Calculated properties

rev-vdW-DF2 predicts that the band of the symmetric Si-C stretch of CH3 bonded to Si (mixed with the motion of the slab's own bonds; 4 modes per cell) on α-cristobalite SiO2(101) with 2.4 OSiMe3 and 2.4 OH per nm² (1.6 nm² cell) (remark: not checked against measurements; one of several forms of this termination; less sure, as it couples to atoms that were held) has an IR band intensity per simulation cell (electric field along the surface normal) of 15 km/mol.
PBEsol gives the band of the antisymmetric stretch of H bonded to two Si (one mode per cell) at the reacting site after the step Cl* + H* → HCl(g) (with both atoms from the first of two neighbouring top atoms that aren't dimerised (SiH-Cl and SiH-H); each site atom also has an outer H) on Si(001)-2×1 with adsorbed H on all spectator sites (simulation cell of 2.4 nm²) (remark: not checked against measurements; the product may have lower forms; rough, from few k-points) an infrared band strength per cell, summed over the two in-plane axes of 920 km/mol.